Calculated properties

[r2SCAN] calcium rhodium iridium silicide (Ca₂Rh₃IrSi₄) (P4̄m2, tetragonal): mean Bader charge on calcium atoms = 1.42 e, mean Bader charge on rhodium atoms = -1.31 e, mean Bader charge on iridium atoms = -1.69 e, mean Bader charge on silicon atoms = 0.70 e
[r2SCAN] intermetallic Zn₅In (Cmmm, orthorhombic): mean Bader charge on zinc atoms = -0.01 e, mean Bader charge on indium atoms = 0.05 e
[r2SCAN+U+rVV10] Fe₄(C₂O₄)(PO₄)₂·2H₂O (P2₁/c, monoclinic): mean Bader charge on iron atoms = 1.53 e, mean Bader charge on hydrogen atoms = 0.65 e, mean Bader charge on carbon atoms = 1.76 e, mean Bader charge on phosphorus atoms = 3.87 e, mean Bader charge on oxygen atoms = -1.42 e
[r2SCAN] hafnium titanium silver nitride (HfTi₂AgN) (P4/mmm, tetragonal): mean Bader charge on hafnium atoms = 1.53 e, mean Bader charge on titanium atoms = 1.25 e, mean Bader charge on silver atoms = -1.94 e, mean Bader charge on nitrogen atoms = -2.10 e
[r2SCAN+rVV10] mercury tin bromide (Hg₂SnBr₂) (R3̄m, rhombohedral): mean Bader charge on mercury atoms = 0.02 e, mean Bader charge on tin atoms = 1.15 e, mean Bader charge on bromine atoms = -0.59 e
[r2SCAN] intermetallic Sc₄Ni₂IrCu (R3̄m, rhombohedral): mean Bader charge on scandium atoms = 1.53 e, mean Bader charge on nickel atoms = -1.29 e, mean Bader charge on iridium atoms = -2.26 e, mean Bader charge on copper atoms = -1.29 e
[r2SCAN+rVV10] cesium mercury fluoride (Cs₂HgF) (C2/m, monoclinic): mean Bader charge on cesium atoms = 0.76 e, mean Bader charge on mercury atoms = -0.62 e, mean Bader charge on fluorine atoms = -0.89 e
[r2SCAN+rVV10] barium iron telluride (Ba₂FeTe₃) (Pnma, orthorhombic): mean Bader charge on barium atoms = 1.40 e, mean Bader charge on iron atoms = 0.68 e, mean Bader charge on tellurium atoms = -1.16 e